Crystal & Space group & Functional & Shear modulus μ [GPa] & E [GPa] \\
\hline
tetragonal Ti2CoNi & No. 123 & GGA-PBEsol & 46 & 128 \\
monoclinic Bi4Sb2S9 & No. 11 & r2SCAN+rVV10 & 19 & 48 \\